kotulskite (PdTe) (P63/mmc), +2.4% uniaxial strain along [1-100]
functional: HSE06
remark: without LO-TO splitting
highest Γ-point phonon frequency: 183 cm^-1

ilmenite-type CaPbO3 (R-3)
functional: PBEsol
remark: without LO-TO splitting
highest Γ-point phonon frequency: 536 cm^-1

SrSbAsO6 (No. 149)
functional: optPBE-vdW
remark: without LO-TO splitting
highest Γ-point phonon frequency: 663 cm^-1

W2IrCo (No. 139)
functional: HSE12s
remark: without LO-TO splitting
highest Γ-point phonon frequency: 258 cm^-1